Mn2GeO4 [Pnma] by r²SCAN+U → elastic constant (C11) 156 GPa, elastic constant (C12) 83.6 GPa, elastic constant (C13) 83.0 GPa, elastic constant (C22) 190 GPa, elastic constant (C23) 89.8 GPa, elastic constant (C33) 249 GPa
Co3 La2 O9 Sr1 [P-1] by r²SCAN+U → states at the Fermi level 0.074 per eV per atom